Computed values

TM run on MgGa (Cmcm), (010) surface, 9.8 Å film (remark: doubtful) finished: electronic DOS in a window of about ±0.2 eV centered on the Fermi energy = 0.393 states/eV per atom
SevenNet-l3i5 (machine-learned potential) run on Y2Sc6SbAs7 (Imm2) finished: modulus of rigidity (Hill average) = 37.47 GPa, modulus of elasticity (Hill average) = 96.67 GPa, maximum zone-centre vibrational frequency of the computational cell = 248.5 cm-1, enthalpy of mixing ΔH_mix from the Cmmm end members YSc₃Sb₄ and YSc₃As₄ = 22.58 meV/atom, Voigt-Reuss-Hill Poisson ratio ν_VRH = 0.290, longitudinal sound velocity v_l (polycrystalline) = 5.001 km s⁻¹
PBEsol run on Ta₂MnOs (P4/mmm, no. 123) finished: net magnetization = 0.0 μ_B/atom
PBEsol run on IrCoPtAl (P4mm) finished: lowest zone-center optical phonon frequency (negative if imaginary) = 82.52 cm-1